| Formula | System | Method | Remark | Fermi level, counted upwards from the conduction band minimum, at which the ion takes two electrons and parts into a neutral O vacancy and a distant ion (charge +1) [eV] |
|---|---|---|---|---|
| substitutional chlorine impurity (Cl_O) in amorphous InGaZnO4 prepared by melt quenching at 270 K/ps | O site coordinated by one Ga (1.83 Å), one Zn (2.02 Å) and two In (2.14, 2.21 Å) in the pristine host | DD-PBE0 | a learned potential made the glass; not checked against measurements; one site in one model | -0.73 |